| formula | symmetry | theory | remark | result |
|---|---|---|---|---|
| BaHf4N6 | Cmcm | r2SCAN | - | a-axis hole mass mh,a 0.65 m₀; effective hole mass parallel to b 2.5 m₀; hole mass parallel to the c-axis 6.9 m₀ |
| ZrInRbF6 | P-31c | r2SCAN | - | electron effective mass in the ab plane 3.1 m₀; me* along c 0.26 m₀ |
| C5H8NO3PS | P21/c | r2SCAN+rVV10 | - | Vzz at the S nucleus 17.5 ×10²¹ V/m²; EFG asymmetry (S) 0.13; absolute value of the nuclear quadrupole coupling constant of sulfur 29.4 MHz; max. NQR freq. (S) 14.7 MHz |
| RuV2Si | Ama2 | r2SCAN | - | shortest V–V distance 2.30 angstrom; nearest-neighbour bond length d(V–Ru) 2.34 angstrom; nearest-neighbour bond length d(Ru–Si) 2.56 angstrom |
| BaGe2As2 | P42mc | r2SCAN+rVV10 shifted to the HSE06 gap | - | long-wavelength index of refraction 3.49; high-frequency relative permittivity 12.2; index of refraction at 589 nm 4.64; zero-frequency electronic birefringence Δn(0) 0.308; double refraction for 589 nm light 0.541; direct absorption onset at α = 1 μm⁻¹ 1.57 eV |
| Ce4B2N5 | C2/m | HSE06 | - | max. abs. magnetic moment per Ce atom (within atomic spheres) 0.90 Bohr magnetons |
| Zr4SnC2Bi | P-6m2 | r2SCAN | - | average interband dielectric loss factor ε″ over the 800–2500 nm band 29 |
| Nb6Ta2Zr | C2/m | r2SCAN | - | Zr 4d partial density of states at the Fermi level per eV per Zr atom 1.20; Ta 5d partial density of states at the Fermi level per eV per Ta atom 1.13; Nb 4d partial density of states at the Fermi level per eV per Nb atom 1.16 |
| MgNi2In2 | P21/m | r2SCAN | - | small-sphere absorption in water over the 400–700 nm range 15 μm²/μm³; small-sphere absorption in water over the 700–1350 nm range 8.6 μm²/μm³ |
| Sc3YC2S2 | P3m1 | r2SCAN | - | Vzz at the Y nucleus -0.81 ×10²¹ V/m²; EFG asymmetry (Y) 0.00 |
| CdRbCsBr4 | P21/m | r2SCAN+rVV10 | - | Cs 5p orbital occupancy per atom 6.0; mean energy of the filled cesium 5p states measured from the valence band edge -6.72 eV; Rb 4p orbital occupancy per atom 6.0; mean energy of the filled rubidium 4p states measured from the valence band edge -9.37 eV; Cd 4d orbital occupancy per atom 10; mean energy of the filled cadmium 4d states measured from the valence band edge -7.13 eV |
| In3PO4 | P63 | HSE06 | - | calculated VBM–CBM gap 1.18 eV |
| Zr6RuSn2 | P-62m | r2SCAN | metallic, and in good metals electrons carry most of the heat | B/G ratio 2.30; longitudinal speed of sound 4.93 km s⁻¹; speed of sound (transverse waves) 2.58 km s⁻¹; Debye sound velocity vD 2.89 km s⁻¹; Debye temperature θD 308 K; minimum lattice thermal conductivity 0.72 W m⁻¹ K⁻¹ |
| Zn5Ni3La2 | P-4m2 | r2SCAN | - | Drude plasma energy ħΩ_p 4.40 eV; Fermi-surface rms average of vF 5.25 ×10⁵ m/s; electrical resistivity times electron MFP 15.0 ×10⁻¹⁶ Ω m²; minimum plasma frequency 1.98 eV; maximum plasma frequency 5.20 eV; ρ × λ (best axis) 11.1 ×10⁻¹⁶ Ω m² |
| FeNi2O4 | Fd-3m | HSE06 | - | max. abs. magnetic moment per Fe atom (within atomic spheres) 3.78 Bohr magnetons; max. abs. magnetic moment per Ni atom (within atomic spheres) 1.41 Bohr magnetons; max. abs. magnetic moment per O atom (within atomic spheres) 0.17 Bohr magnetons |
| LaPdPtIn2 | P4/nmm | r2SCAN | - | absolute value of the nuclear quadrupole coupling constant of palladium 87.5 MHz; max. NQR freq. (Pd) 26.3 MHz |